Simulation summary

Formula; Case; Functional; Remark; Principal ²⁹Si hyperfine value (smallest in size) [MHz]; Principal ²⁹Si hyperfine value (middle in size) [MHz]; Principal ²⁹Si hyperfine value (largest in size) [MHz]
diamond cubic Si; Sn–Au defect pair (Sn_Si–Au_Si), charge 0, spin 1/2, about Cs symmetry, nucleus: Si with 3 Si at 2.32 to 2.36 Å and 1 Au at 2.36 Å, 4.13 Å from the atom with the most spin; HSE06; "rough, as it's sensitive to the k-mesh; the isotropic part lacks core polarization"; 25.1; 25.8; 33.9